Computed values

monoclinic AgCsLi$_2$S$_4$Sn$_2$ (space group Cm) by PBEsol => theoretical band gap 1.35 eV
tetragonal MoNb$_7$ (space group I4/mmm) by HSE06 => theoretical band gap 0.00 eV
cubic BeCuP (space group F-43m) by r2SCAN => theoretical band gap 0.91 eV
rhombohedral BaRh$_2$Zn (space group R-3m) by LDA => theoretical band gap 0.00 eV